Computed values

Formula	Space group	System	Method	Remark	Result
Sr4Bi2O	I4mm	-	TM	-	ΔEf -1.54 eV per atom
SrSb2O4	C2/m	-	r²SCAN+D3(BJ)	-	mean atomic volume 18.1 Å³/atom
SnZnSb2	I-42d	+3.6% equibiaxial strain in (001)	HSE06 hybrid DFT	-	mean atomic volume 32.8 Å³/atom
ordered In0.5Ga1.5Ge2O7	R-3m	-	rev-vdW-DF2	doubtful: it includes the strain energy of another functional's geometry	E_mix (ref. In2Ge2O7 and Ga2Ge2O7, both Fd-3m) -1.660 meV/atom